Computed values

We ran PET-OMat-S (machine-learned potential) on TaVN₂ [P3m1, No. 156] (-1% [0001] uniaxial strain) and found that its E(ε) − E(0) is 1.607 meV atom⁻¹ and its axial stress under uniaxial loading (tensile positive) is -4.787 GPa.
We ran PBEsol on Si₅C₃Ge₂ [I4̄m2, No. 119] (-0.8% isotropic strain within the (001) plane) (remark: doubtful) and found that its E(ε) − E(0) is 1.012 meV atom⁻¹.
When SnGeSi₁₂ [R3m, No. 160] (+0.75% isotropic strain within the (0001) plane) is calculated with GFN1-xTB (tight binding), the E(ε) − E(0) is 1.216 meV atom⁻¹ and the mean in-plane normal stress in the tension-positive convention is 1.177 GPa.
When Fe₃Co₂Ni₇ [Pmm2, No. 25] (+1.2% isotropic strain within the (001) plane) is calculated with MACE-MPA-0 (machine-learned potential), the E(ε) − E(0) is 2.429 meV atom⁻¹ and the mean in-plane normal stress in the tension-positive convention is 2.806 GPa.
We ran PBE on HfSnO₄ [Cmmm, No. 65] (-1.5% strain along the [010] axis, no transverse cell relaxation) and found that its E(ε) − E(0) is 4.058 meV atom⁻¹ and its axial stress under uniaxial loading (tensile positive) is -6.563 GPa.
We ran MACE-MPA-0 (machine-learned potential) on InGaAl2O6 [R3] (+3% uniaxial strain along [1-100]) and found that its E(ε) − E(0) is 7.075 meV atom⁻¹ and its axial stress under uniaxial loading (tensile positive) is 7.375 GPa.
When BaSiO₃ [Amm2, No. 38] (-2% isotropic strain within the (001) plane) is calculated with rigid-ion Morse (force field), the E(ε) − E(0) is 8.934 meV atom⁻¹ and the mean in-plane normal stress in the tension-positive convention is -5.529 GPa.
We ran PET-OMat-S (machine-learned potential) on Mg₄CuO₅ [I4/mmm, No. 139] (-2% isotropic strain within the (001) plane) and found that its E(ε) − E(0) is 6.213 meV atom⁻¹ and its mean in-plane normal stress in the tension-positive convention is -5.304 GPa.
We ran PBE on ordered AlAs₀.₅Sb₀.₅ [R3m, No. 160] (-1.5% isotropic strain within the (0001) plane) and found that its E(ε) − E(0) is 4.966 meV atom⁻¹ and its mean in-plane normal stress in the tension-positive convention is -1.973 GPa.
When In4Ga3As7 [R3m] (-3% biaxial strain in the (0001) plane) is calculated with SevenNet-l3i5+D3(BJ) (machine-learned potential), the E(ε) − E(0) is 15.71 meV atom⁻¹ and the mean in-plane normal stress in the tension-positive convention is -3.266 GPa.
We ran SevenNet-l3i5 (machine-learned potential) on Nb₃Sn [Pm3̄m, No. 221] (-1% isotropic strain within the (111) plane) and found that its E(ε) − E(0) is 1.110 meV atom⁻¹ and its mean in-plane normal stress in the tension-positive convention is -0.955 GPa.
We ran MACE-MPA-0 (machine-learned potential) on ordered GaP₀.₅As₀.₅ [Cm, No. 8] (-2% isotropic strain within the (100) plane) and found that its E(ε) − E(0) is 8.612 meV atom⁻¹ and its mean in-plane normal stress in the tension-positive convention is -3.143 GPa.
When ψ-Au₃In₂ (-1% isotropic strain within the (0001) plane) is calculated with PBE (remark: doubtful), the E(ε) − E(0) is 2.045 meV atom⁻¹.
We ran rev-vdW-DF2 on SnSb₂Te₄ [R3̄m, No. 166] (-1.6% isotropic strain within the (0001) plane) and found that its E(ε) − E(0) is 3.583 meV atom⁻¹ and its mean in-plane normal stress in the tension-positive convention is -1.109 GPa.
When Zn₇S₂Se₅ [R3m, No. 160] (+0.75% [0001] uniaxial strain) is calculated with LDA, the E(ε) − E(0) is 0.417 meV atom⁻¹ and the axial stress under uniaxial loading (tensile positive) is 0.854 GPa.
When tetragonal SrZrO₃ [I4/mcm, No. 140] (+2.4% (001) biaxial strain, out-of-plane dimension fixed) is calculated with CHGNet 0.3.0+D3(BJ) (machine-learned potential), the E(ε) − E(0) is 14.39 meV atom⁻¹ and the mean in-plane normal stress in the tension-positive convention is 6.719 GPa.
We ran PBE+D3(BJ) on ordered Sn₀.₅Si₀.₅O₂ [P2, No. 3] (-1.6% isotropic strain within the (100) plane) and found that its E(ε) − E(0) is 1.448 meV atom⁻¹ and its mean in-plane normal stress in the tension-positive convention is -1.086 GPa.
We ran PBEsol on AgCuAl₂ [P4mm, No. 99] (-1.5% [100] uniaxial strain) (remark: doubtful) and found that its E(ε) − E(0) is 1.195 meV atom⁻¹.
We ran CHGNet 0.3.0 (machine-learned potential) on LiCr2InF8 [I422] (+2.4% biaxial strain in the (001) plane, other dimensions held) and found that its E(ε) − E(0) is 4.655 meV atom⁻¹ and its mean in-plane normal stress in the tension-positive convention is 2.200 GPa.
We ran r²SCAN on In2ScAlN4 [Cm] (+2% uniaxial strain along [100]) and found that its E(ε) − E(0) is 2.926 meV atom⁻¹ and its axial stress under uniaxial loading (tensile positive) is 3.493 GPa.
We ran PBE on ordered CdS₀.₂₅Se₀.₅Te₀.₂₅ [Cm, No. 8] (-3% [010] uniaxial strain) and found that its E(ε) − E(0) is 3.990 meV atom⁻¹ and its axial stress under uniaxial loading (tensile positive) is -1.370 GPa.
We ran SevenNet-l3i5 (machine-learned potential) on ordered Ta₀.₅Nb₀.₅W₂.₅Mo₀.₅ [R3m, No. 160] (+1.6% isotropic strain within the (0001) plane) and found that its E(ε) − E(0) is 8.415 meV atom⁻¹ and its mean in-plane normal stress in the tension-positive convention is 5.058 GPa.
When ordered Si₀.₅Ge₀.₅ [Pmma, No. 51] (-0.5% isotropic strain within the (001) plane) is calculated with GFN1-xTB (tight binding), the E(ε) − E(0) is 0.431 meV atom⁻¹ and the mean in-plane normal stress in the tension-positive convention is -0.593 GPa.
When Zn₂GeHfO₆ [R3, No. 146] (+0.8% isotropic strain within the (0001) plane) is calculated with PBEsol, the E(ε) − E(0) is 1.395 meV atom⁻¹ and the mean in-plane normal stress in the tension-positive convention is 2.960 GPa.
We ran PBEsol on a sheet of W2S3Se (+0.75% biaxial strain in its plane) and found that its E(ε) − E(0) is 1.590 meV atom⁻¹ and its avg. in-plane σ_2D (tension > 0) is 1.292 N/m.
We ran PBEsol on ordered Mg₀.₄Zn₀.₆O [Imm2, No. 44] (-1.5% [100] uniaxial strain) and found that its E(ε) − E(0) is 1.048 meV atom⁻¹ and its axial stress under uniaxial loading (tensile positive) is -1.802 GPa.
When GeSi₂O₆ [C2, No. 5] (+2% (001) biaxial strain, out-of-plane dimension fixed) is calculated with PBE, the E(ε) − E(0) is 2.179 meV atom⁻¹ and the mean in-plane normal stress in the tension-positive convention is 1.568 GPa.
We ran PBE+D3(BJ) on HfSSe [P2₁/m, No. 11] (+1.6% strain along the [001] axis, no transverse cell relaxation) and found that its E(ε) − E(0) is 2.206 meV atom⁻¹ and its axial stress under uniaxial loading (tensile positive) is 2.000 GPa.
We ran PBEsol on 2H-CuScO₂ (-1% isotropic strain within the (0001) plane) and found that its E(ε) − E(0) is 2.319 meV atom⁻¹.
When HfNbO4 [P-4m2] (+1% biaxial strain in the (001) plane) is calculated with PBE, the E(ε) − E(0) is 3.671 meV atom⁻¹ and the mean in-plane normal stress in the tension-positive convention is 5.605 GPa.
When In₂CrO₆ [P3̄1m, No. 162] (+3% [0001] uniaxial strain) is calculated with MACE-MPA-0+D3(BJ) (machine-learned potential), the E(ε) − E(0) is 4.807 meV atom⁻¹ and the axial stress under uniaxial loading (tensile positive) is 4.354 GPa.
When BaCaTi2O6 [P4/mmm] (+1.5% biaxial strain in the (001) plane) is calculated with rigid-ion Morse (force field), the E(ε) − E(0) is 4.143 meV atom⁻¹ and the mean in-plane normal stress in the tension-positive convention is 3.579 GPa.